First-principles data

formula; symmetry; system; theory; result; measured
Cs2NaCeF6; Fm-3m; -; r2SCAN meta-GGA; "density 4.63 g/cm³; cohesive energy 4.70 eV/atom"; -
CaYFeTe4; Pmm2; -; r2SCAN meta-GGA; "density 4.91 g/cm³; energy above competing phases 115 meV/atom; cohesive energy 3.93 eV/atom; states at Fermi level 0.10 per eV per atom"; -
GeIBr2; C2/m; -; rev-vdW-DF2; "density 3.93 g/cm³; energy above competing phases 52 meV/atom"; -
Mn5Co3Si2; I41md; -; r2SCAN+rVV10; "density 7.10 g/cm³; cohesive energy 4.50 eV/atom; states at Fermi level 0.50 per eV per atom"; -
LaFe₂P₂ (lanthanum iron phosphide); I4/mmm, no. 139; non-spin-polarized; r2SCAN meta-GGA; "density 6.56 g/cm³; cohesive energy 4.88 eV/atom; states at Fermi level 0.742 per eV per atom"; -
RbSm(CO₃)₂; C2/c, no. 15; -; r2SCAN+rVV10; "density 4.28 g/cm³; energy above competing phases -42 meV/atom"; -
SrB2C2; P4/mbm; -; r2SCAN meta-GGA; "density 3.72 g/cm³; energy above competing phases 12 meV/atom; states at Fermi level 0.076 per eV per atom"; -
CuHAsO₄; Pc, no. 7; -; r2SCAN meta-GGA; "density 4.11 g/cm³; energy above competing phases 45 meV/atom; cohesive energy 3.98 eV/atom"; -
ScTiCo2; Fm-3m; -; r2SCAN meta-GGA; "density 6.10 g/cm³; energy above competing phases 8 meV/atom; cohesive energy 4.88 eV/atom; states at Fermi level 0.36 per eV per atom"; -
LiMnNiSi; P4/nmm; -; r2SCAN meta-GGA; "density 5.30 g/cm³; energy above competing phases 69 meV/atom; cohesive energy 3.88 eV/atom; states at Fermi level 0.40 per eV per atom"; -
CaPt(CN)2; Cmcm; -; DFT (PBE); "density 4.49 g/cm³; energy above competing phases 226 meV/atom; cohesive energy 5.98 eV/atom"; -
LiSbS₂; C2/c, no. 15; -; r2SCAN meta-GGA; "density 3.51 g/cm³; energy above competing phases 7 meV/atom; cohesive energy 3.27 eV/atom"; -
KAgS; P4/nmm; -; r2SCAN meta-GGA; "density 4.20 g/cm³; energy above competing phases 41 meV/atom; cohesive energy 2.99 eV/atom"; -
CoPtF₆ (cobalt platinum fluoride); R3̄, no. 148; -; r2SCAN meta-GGA; "density 6.23 g/cm³; energy above competing phases -93 meV/atom; cohesive energy 3.80 eV/atom"; density = 6.09 g/cm³ (LiSbF6 type, powder)
ScCu₂ intermetallic; I4/mmm, no. 139; -; r2SCAN meta-GGA; "density 6.42 g/cm³; cohesive energy 4.18 eV/atom; states at Fermi level 0.36 per eV per atom"; -
Li₂NiSn intermetallic; F4̄3m, no. 216; -; r2SCAN meta-GGA; "density 5.53 g/cm³; energy above competing phases 17 meV/atom; cohesive energy 3.09 eV/atom; states at Fermi level 0.42 per eV per atom"; -
Ca₅Ge (calcium germanide); I4/mcm, no. 140; -; DFT (PBE); "density 2.15 g/cm³; energy above competing phases 155 meV/atom; cohesive energy 2.37 eV/atom; states at Fermi level 0.64 per eV per atom"; -
CeMn₂Si₂ (cerium manganese silicide); I4/mmm, no. 139; -; DFT (PBE); "density 6.30 g/cm³; energy above competing phases -38 meV/atom; cohesive energy 4.83 eV/atom; states at Fermi level 0.35 per eV per atom"; -
ZrTi₃Sb₂ (zirconium titanium antimonide); P3̄m1, no. 164; -; r2SCAN meta-GGA; "density 6.89 g/cm³; energy above competing phases 123 meV/atom; cohesive energy 4.65 eV/atom; states at Fermi level 0.86 per eV per atom"; -
K₂OsO₄ (potassium osmium oxide); Amm2, no. 38; -; r2SCAN meta-GGA; "density 4.94 g/cm³; energy above competing phases -22 meV/atom; cohesive energy 4.60 eV/atom"; -
Ti₂B₅ (titanium boride); R3̄m, no. 166; -; r2SCAN meta-GGA; "density 4.36 g/cm³; energy above competing phases 405 meV/atom; cohesive energy 6.31 eV/atom; states at Fermi level 0.23 per eV per atom"; Ti2B5 (P63/mmc): density = 4.627 g/cm³ (X-ray density)
HfOs intermetallic; Pm3̄m, no. 221; -; DFT (PBE); "density 17.66 g/cm³; cohesive energy 8.07 eV/atom; states at Fermi level 0.15 per eV per atom"; -
S₄I; P2₁/m, no. 11; -; r2SCAN+D4; "density 2.76 g/cm³; energy above competing phases 15 meV/atom"; -
NiIr₅Si₄ (nickel iridium silicide); P3̄m1, no. 164; -; r2SCAN meta-GGA; "density 13.65 g/cm³; energy above competing phases 27 meV/atom; cohesive energy 6.53 eV/atom; states at Fermi level 0.18 per eV per atom"; -